* CoZn₃O₄ (P3m1): r²SCAN density 5.63 g/cm³, energy above competing phases 32 meV/atom, cohesive energy 4.06 eV/atom
* double perovskite calcium magnesium tungstate: r²SCAN density 5.52 g/cm³, energy above competing phases -22 meV/atom, cohesive energy 6.10 eV/atom
* C₄S₄Cl₂ (P1): rev-vdW-DF2 density 2.07 g/cm³, energy above competing phases 309 meV/atom
* LiYP2Se6 (P-31c): r2SCAN+D4 density 4.11 g/cm³, energy above competing phases -41 meV/atom
* CoPa2O6 (C2/m): r2SCAN+U density 9.20 g/cm³, energy above competing phases -4 meV/atom
* CoSr₂SbO₆ (P1̄): r2SCAN+U density 6.06 g/cm³
* PbRhLi₂ (F4̄3m): r²SCAN density 8.33 g/cm³, energy above competing phases -10 meV/atom, cohesive energy 3.19 eV/atom, states at Fermi level 0.46 per eV per atom
* Ba₃Li₄N (P6₃/m): r²SCAN density 2.65 g/cm³, cohesive energy 2.31 eV/atom, states at Fermi level 0.638 per eV per atom